Simulation summary

crystal	symmetry	system	method	remark	result
Y2TeSe	R3m	+1.5% uniaxial strain along [11-20]	PBEsol	-	electronic DOS in a window of about ±0.2 eV centered on the Fermi energy 0.191 states/eV per atom; total energy per atom referenced to zero strain 1.429 meV atom⁻¹; uniaxial tensile stress (negative in compression) 1.220 GPa
W2ZnO4	Fd-3m	-	HSE06	without LO-TO splitting	highest phonon wavenumber at q = 0 (without LO–TO splitting) 780 cm⁻¹
VPdNi	P-6m2	-	HISS	-	electronic DOS in a window of about ±0.2 eV centered on the Fermi energy 0.528 states/eV per atom; average electron speed at the Fermi level 5.711 10⁵ m/s
CaMg2Bi2	P-3m1	-1.5% biaxial strain in the (0001) plane	PET-OMAD-S (machine-learned potential)	-	total energy per atom referenced to zero strain 3.439 meV atom⁻¹; mean in-plane stress σ∥ (positive = tensile) -1.318 GPa